Crystal, Space group, Functional, Mean distance from Lu to its 8 nearest neighbours [Å]
Lu5ScZn5Si, Cmm2, r2SCAN meta-GGA, 2.972
YLu2Au5, Amm2, DFT (PBEsol), 2.951